DFT results

Crystal	Symmetry	Method	Remark	Longitudinal sound velocity vl (polycrystalline) [km/s]	Transverse sound velocity vt of the polycrystalline aggregate [km/s]	Elastic-constant Debye temperature TD [K]	experiment
RaBa3F8	Pm-3m, no. 221	DFT (PBEsol)	-	4.109	2.124	262.0	-
AuWZr2	Fm-3m, no. 225	EAM (force field)	-	4.102	1.514	186.5	-
Mo2Zr2CN	P2/m, no. 10	DFT (PBEsol)	-	6.684	3.668	505.8	-
KNaTe	F-43m, no. 216	SevenNet-0 (machine-learned potential)	-	2.755	1.195	117.2	-
Rb3VO4	P-43m	PET-OMat-S (machine-learned potential)	-	3.568	1.615	189.0	-
ordered Ga0.5Al0.5Sb	R3m, no. 160	DFT (r2SCAN)	-	4.513	2.612	280.2	-
Tl3La3S3TeSe2	Cm, no. 8	DFT (PBEsol)	-	3.132	1.712	182.2	-
PbCd3Se2S2	C2	DFT (PBEsol)	-	2.798	1.119	124.0	-
FeMnNi	I4mm	DFT (PBEsol)	doubtful	6.597	3.789	573.5	-
Y2SeS2	C2/m	DFT (PBEsol)	-	4.707	2.763	308.1	-
ordered La2PtSi2.5Ge0.5	Fmm2, no. 42	DFT (PBEsol)	-	4.822	2.716	323.5	-
V5NbN3	Cm, no. 8	DFT (PBEsol)	-	8.459	4.696	706.8	-
Rh4Fe	I4/m, no. 87	DFT (PBEsol)	not the ground state	6.124	3.436	482.2	-
Cd2ZnAl3La6	Cmmm, no. 65	DFT (PBEsol)	-	3.626	1.932	214.4	-
Rh3YLa2C6	C2, no. 5	DFT (PBEsol)	doubtful: it relaxed to a cell whose proportions differ from the given one's by over 8%	5.816	3.120	429.7	-
Ru2YLaGe2Si4	Amm2, no. 38	hybrid DFT (HSE06)	-	5.655	3.050	387.2	-
Cu4PtAg	F-43m, no. 216	EAM (force field)	-	4.389	2.250	319.8	-
Zr2VCN2	Imm2, no. 44	DFT (PBEsol)	-	8.282	4.803	712.5	-
TiZr2O	C2/c, no. 15	DFT (PBEsol)	-	5.448	2.290	305.5	-
Na2CsSb	Fm-3m, no. 225	PET-OMat-S (machine-learned potential)	-	2.599	1.300	134.3	-
AuAg3Cs6I2	I4mm, no. 107	DFT (PBEsol)	-	1.968	1.145	109.2	-
ordered Al0.6In0.4P0.8Sb0.2	P1, no. 1	PET-MAD-S 1.6 (machine-learned potential)	-	5.440	3.039	348.9	-
RhHfLiGe	F-43m, no. 216	PET-OMAD-S (machine-learned potential)	-	4.628	2.343	319.4	-
SnSr6O8	Fm-3m, no. 225	PET-OMAD-S (machine-learned potential)	-	5.615	3.213	413.0	-
Fe2Sb2O7	C2/m, no. 12	DFT (r2SCAN)	not the ground state	4.835	2.269	315.6	-
ZnGa2Se3S	Cm	DFT (PBEsol)	-	4.064	2.333	272.9	-
CsRbTe2	Pmc21	DFT (LDA)	doubtful: it relaxed to a cell whose proportions differ from the given one's by over 8%	2.434	1.221	121.4	-
zinc-blende CdS	F-43m	PET-MAD-S 1.6 (machine-learned potential)	-	4.100	1.742	199.5	CdS (P63mc): longitudinal speed of sound 4.47 km/s, transverse speed of sound 1.8 km/s (300 K); CdS (hexagonal, P63mc): Debye temperature 215 K
Ti3CoIr2Al6	Cmmm	DFT (PBEsol)	doubtful: it relaxed to a cell whose proportions differ from the given one's by over 8%	6.129	3.482	474.4	-
Be3Ba3AsP2H3	R3, no. 146	DFT (PBEsol)	-	5.149	3.163	404.1	-
Sn7Ge	Cm	PET-MAD-S 1.6 (machine-learned potential)	-	3.605	2.003	205.2	-
RhYTe	F-43m, no. 216	PET-MAD-S 1.6 (machine-learned potential)	-	4.560	2.328	273.3	-